DFT results

## VCoGe in F-43m
TASK results
calculated offset of the lowest direct gap above the band gap from the TASK meta-GGA: 0.78 eV

## Ca3Pb2Ga2SiO12 in I41/acd
r²SCAN results
lattice thermal conductivity κ_a at 300 K from r2SCAN BTE calculations: 3.51 W/m·K
component of the lattice thermal conductivity tensor along b at 300 K (DFT-r2SCAN, BTE): 3.51 W/m·K
lattice thermal conductivity along the c axis at 300 K (BTE, r2SCAN): 4.20 W/m·K
Λ_50 at 300 K (phonon BTE, r2SCAN): 55.5 nm
average lattice thermal conductivity κ_L at 300 K without isotope scattering (Boltzmann transport equation, r2SCAN): 3.76 W/m·K
four-phonon contribution to the total scattering rate of heat-carrying phonons at 300 K (BTE, r2SCAN): 4.6 %

## BaCaSn2 in Cmcm
r²SCAN results
K_0: 35 GPa

## Cd2ZnO3 in Imm2
r²SCAN results
magnetization M: 0.00 Bohr magnetons per atom

## Fe3NiP4 in Pm, element: Fe
r²SCAN results
⁵⁷Fe IS range over all sites: 0.05 mm/s
ΔE_Q(⁵⁷Fe): 0.69 mm/s

## Cu2InGaS4(0 0 1) surface in I-42m
r²SCAN results
surface formation energy: 0.40 J m-2

## FeCo2B(1 0 1) surface in Pnma
r²SCAN results
work function Φ: 4.33 eV

## MnSn2O6 in Pbcn
r²SCAN results
calculated Kane energy parameter of the lowest vertical band-to-band transition: 0.00 eV

## sarcopside-type ferrous orthophosphate
r²SCAN+U results
K_0: 98 GPa

## AgZnInSe3 in I-42d
HSE06 results
calculated smallest direct band-gap energy E_g,dir: 1.27 eV

## AsHS2 in Pna21
r²SCAN results
shear modulus μ: 4 GPa
Young modulus: 11 GPa

## SrYScTe4 in P2/m
Boltzmann equation in r²SCAN results
relative coherence contribution to the lattice thermal conductivity at 300 K (BTE, r2SCAN): 3.88 %
κ_ph anisotropy ratio (max/min, 300 K, r2SCAN-BTE): 1.96
r2SCAN BTE phonon thermal conductivity κ_ph in the direction of poorest heat conduction at 300 K: 1.69 W/m·K
⟨Γ/ω⟩ (phonon BTE, r2SCAN, 300 K): 1.74 %
κ_l,avg at T = 300 K (r²SCAN): 2.73 W/m·K

## antiperovskite Cr3GaN
PBEsol results
formation energy from the elements: -0.35 eV/atom

## monoclinic Cu2SiS3 in Cc
strained cells' stresses (r²SCAN) results
AMSET input longitudinal modulus: 141 GPa

## AuScSeS in P3m1
r²SCAN results
mass per unit volume: 6.60 g cm⁻³
E_compound − E_competing phases: 195 meV per atom
cohesive energy: 4.40 eV/atom

## Mn3Co3Ga2 in Pmmm
r²SCAN results
formation energy from the elements: -0.21 eV/atom